Computed values

wurtzite InN (P6<sub>3</sub>mc, hexagonal) | r2SCAN meta-GGA | bulk modulus K 140 GPa [observed: bulk modulus 126 GPa (wurtzite)]
SnSi4 (C2/m) | GGA-PBEsol | bulk modulus K 79 GPa
Sn5Ge3C4 (P3m1) | MACE-MPA-0 (machine-learned potential) | bulk modulus K 66 GPa
intermetallic Na<sub>9</sub>Pb<sub>4</sub> (Cmcm, orthorhombic) | PET-OMat-S (machine-learned potential) | bulk modulus K 16 GPa